| formula | case | theory | H-O distance (bond that the reaction forms) [Å] | H-O Mayer bond order (bond that the reaction forms) |
|---|---|---|---|---|
| reactant complex of the gas-phase protolysis Rh(acac)(cod) + H2O2 → Rh(OOH)(cod) + Hacac | singlet; Hacac: acetylacetone (enol), acac: acetylacetonate, cod: 1,5-cyclooctadiene | ωB97X-D3(BJ) | 1.77 | 0.05 |
| reactant complex of the gas-phase reaction Hf(CH3CH(CH3)O)4 + SiH3NHSiH3 → Hf(CH3CH(CH3)O)3(N(SiH3)2) + CH3CH(CH3)OH | singlet; second reactant: a molecular model of an imide bridge; surface modeled: silicon nitride | ωB97X-D3(BJ) | 2.51 | 0.00 |